| Formula | System | Functional | Remark | Binding energy of the Co 2p3/2 photoemission line (zero at the Fermi level, calibrated using one measured line) [eV] |
|---|---|---|---|---|
| clean Co(0001) | surface Co atom (bonded to 9 Co, and to Cl of the adsorbate; level with the adsorbate-free surface's top heavy atom; one of 3 alike) beside the adsorbed product of the step WCl5 → WCl4* + Cl*, coverage 1.19 per nm² | PBEsol ΔSCF on r2SCAN+rVV10 geometries | its lab check passed, but had no case like this; the program warned about the relaxation's electronic state; its calibration, in a metal, may not carry over; the product may have lower forms; about the mean of a spin-split line | 778.12 |